With PET-MAD-S 1.6 (machine-learned potential), we obtain for rhombohedral PbMgSeTe in R3m a lowest optical phonon frequency at Γ (imaginary shown as negative) of 57.52 cm^-1.

With LDA, we obtain for tetragonal Y6GaC2Pb in P4/mmm a formation enthalpy of -0.61 eV atom⁻¹.

Calculations on PtSi5C5Sn in P3m1 (+2.4% uniaxial strain along [1-100]) with PBEsol yield a ⟨ε_⊥⟩ of -0.476 %.

Calculations on cubic Cs2RbBiF6 in Fm-3m ((001) plane strained biaxially by +1.6%, remaining dimensions unchanged) with PBE yield a strain energy per atom of 2.145 meV atom⁻¹ and an average of the two in-plane principal stresses (tension taken as positive) of 0.930 GPa.